With r²SCAN with HSE06 band edges, we obtain for a F substitutional on O in GeO$_{6}$SbSc (space group P4$_{2}$nm) (4c site (0.21, 0.21, 0.83), most favorable growth conditions for this defect) a formation energy with the Fermi level at midgap of 0.07 eV.